First-principles data

| Formula | Case | Functional | Remark | Transition-state energy for polarization switching, relative to the initial polar state [meV per formula unit] | Total energy change on polarization reversal with the dopant configuration frozen [meV per formula unit] | Ferroelectric polarization Ps along c, half of the total reversal 2P_s [μC cm⁻²] |
|---|---|---|---|---|---|---|
| polar orthorhombic Hf₀.₅Zr₀.₅O₂ (space group 29) with a cation-site Ce fraction of 12.5% | (111) film at +2% biaxial strain, one quasi-random Hf14Zr14Ce4O64 cell, uniform polarization reversal with oxygen crossing the cation planes, through Pbcm | DFT-PBEsol | not checked against measurements | 159.4 | -7.3 | 74.6 |